Simulation summary

compound  system  theory  remark  binding energy of the Mo 3d5/2 photoemission line (zero at the Fermi level, calibrated using one measured line) [eV]  E_B(Mo 3d5/2) − E_B(substrate Mo 3d5/2) [eV]
half-monolayer (2×1) phase of O in triply coordinated sites on Mo(110)  surface Mo atom (bonded to O and 10 Mo, and to N of the adsorbate; 0.9 Å below the adsorbate-free surface's top heavy atom) beside intact adsorbed HfCp(NMe2)3, 0.89 nm⁻² coverage  PBEsol ΔSCF on r²SCAN+rVV10 geometries  its lab check passed, but had no case like this; at best metastable, as a reacted form is lower  228.09  0.19